First-principles data

With r2SCAN meta-GGA, we obtain for a neutral Li vacancy in LiYPo2 in R-3m (28-atom cell) a mean outward shift of the defect site's first shell of neighbours of -0.008 Å and a largest shift of a host atom of 0.063 Å.
With r2SCAN meta-GGA, we obtain for a neutral C monovacancy (site 3 of 4) in ZrTi5C6 in P4/mmm (48-atom cell) a mean outward shift of the defect site's first shell of neighbours of 0.050 Å and a largest shift of a host atom of 0.131 Å.
Calculations on a neutral Ge-on-Si antisite in La2Ni2GeSi in P4mm (24-atom cell) with r2SCAN meta-GGA yield a mean outward shift of the defect site's first shell of neighbours of 0.080 Å and a largest shift of a host atom of 0.082 Å.
With r2SCAN meta-GGA, we obtain for a neutral Ni monovacancy in Rh2NiGa3 in P4/mmm (24-atom cell) a mean outward shift of the defect site's first shell of neighbours of -0.059 Å and a largest shift of a host atom of 0.066 Å.
With r2SCAN meta-GGA, we obtain for a neutral Al monovacancy (6-fold site) in Ru5Al6 in C2/m (33-atom cell) a mean outward shift of the defect site's first shell of neighbours of -0.152 Å and a largest shift of a host atom of 0.308 Å.
With r2SCAN meta-GGA, we obtain for a neutral Al vacancy in In3AlAs2Sb2 in P1 (32-atom cell) a mean outward shift of the defect site's first shell of neighbours of -0.149 Å and a largest shift of a host atom of 0.358 Å.
With r2SCAN meta-GGA, we obtain for a neutral P monovacancy (site 1 of 3) in ordered GaP0.875As0.125 in R3 (32-atom cell) a mean outward shift of the defect site's first shell of neighbours of -0.092 Å and a largest shift of a host atom of 0.663 Å.
With r2SCAN meta-GGA, we obtain for a neutral Ca monovacancy in scheelite-type calcium selenate (24-atom cell) a mean outward shift of the defect site's first shell of neighbours of 0.047 Å and a largest shift of a host atom of 0.219 Å.
With r2SCAN meta-GGA, we obtain for a neutral C monovacancy in Sc4GeCBi in P21/m (28-atom cell) a mean outward shift of the defect site's first shell of neighbours of 0.059 Å and a largest shift of a host atom of 0.265 Å.
With r2SCAN meta-GGA, we obtain for a neutral Ta monovacancy (site 2 of 5) in HfTa7C8 in P2/m (32-atom cell) a mean outward shift of the defect site's first shell of neighbours of 0.055 Å and a largest shift of a host atom of 0.079 Å.
Calculations on a neutral Hf monovacancy (3-fold site) in Cr2Hf2C3 in R3m (28-atom cell) with GGA-PBEsol (remark: doubtful) yield a mean outward shift of the defect site's first shell of neighbours of 0.014 Å and a largest shift of a host atom of 0.064 Å.
Calculations on a neutral Ni monovacancy in ScNiAlO4 in Imma (28-atom cell) with r2SCAN meta-GGA (remark: not the ground state) yield a mean outward shift of the defect site's first shell of neighbours of 0.168 Å and a largest shift of a host atom of 0.215 Å.
Calculations on a neutral Sn-on-Pd antisite in YPd2Sn in P63/mmc (32-atom cell) with r2SCAN meta-GGA yield a mean outward shift of the defect site's first shell of neighbours of 0.071 Å and a largest shift of a host atom of 0.223 Å.
With r2SCAN meta-GGA, we obtain for a neutral Fe vacancy in Sr2RuFeO6 in C2/m (40-atom cell) a mean outward shift of the defect site's first shell of neighbours of 0.132 Å and a largest shift of a host atom of 0.189 Å.
With r²SCAN+D3(BJ), we obtain for a neutral S vacancy (site 5 of 6) in Hf3ZrS6Se2 in P3m1 (36-atom cell) a mean outward shift of the defect site's first shell of neighbours of 0.306 Å and a largest shift of a host atom of 0.326 Å.
Calculations on a neutral Sb-on-As antisite (site 3 of 4) in In7P2As4Sb in R3m (42-atom cell) with r2SCAN meta-GGA yield a mean outward shift of the defect site's first shell of neighbours of 0.132 Å and a largest shift of a host atom of 0.143 Å.
Calculations on a neutral Pt-on-Cu antisite (next to 3 Al, 6 Cu and 3 Pt) in PtCu3Al in R3m (35-atom cell) with r2SCAN meta-GGA yield a mean outward shift of the defect site's first shell of neighbours of 0.031 Å and a largest shift of a host atom of 0.039 Å.
With r2SCAN meta-GGA, we obtain for a neutral La-on-Fe antisite (site 2 of 2) in CaLa3Fe4O12 in Pm (40-atom cell) a mean outward shift of the defect site's first shell of neighbours of 0.234 Å and a largest shift of a host atom of 0.543 Å.
Calculations on a neutral Pt monovacancy (next to 12 Pt) in MoPt3 in P4/mmm (36-atom cell) with r2SCAN meta-GGA yield a mean outward shift of the defect site's first shell of neighbours of -0.039 Å and a largest shift of a host atom of 0.071 Å.
Calculations on a neutral In monovacancy (site 3 of 4) in In4Ga2As3Sb3 in P1 (36-atom cell) with r2SCAN meta-GGA yield a mean outward shift of the defect site's first shell of neighbours of -0.299 Å and a largest shift of a host atom of 0.347 Å.
With r2SCAN meta-GGA, we obtain for a neutral Br vacancy in K2AuBr4 in P4/mmm (28-atom cell) a mean outward shift of the defect site's first shell of neighbours of -0.148 Å and a largest shift of a host atom of 0.381 Å.
With r2SCAN meta-GGA, we obtain for a neutral Ti-on-Ga antisite (next to 8 Ga and 4 Ti) in TiNbGa6 in P4/mmm (32-atom cell) a mean outward shift of the defect site's first shell of neighbours of 0.004 Å and a largest shift of a host atom of 0.088 Å.
Calculations on a neutral C monovacancy (site 2 of 4) in TaNb6MoC4 in P3m1 (48-atom cell) with r2SCAN meta-GGA yield a mean outward shift of the defect site's first shell of neighbours of 0.024 Å and a largest shift of a host atom of 0.030 Å.
Calculations on a neutral Co monovacancy (next to 5 Fe and 3 Ge) in Fe2Co3Ge in P-3m1 (36-atom cell) with r2SCAN meta-GGA yield a mean outward shift of the defect site's first shell of neighbours of -0.080 Å and a largest shift of a host atom of 0.087 Å.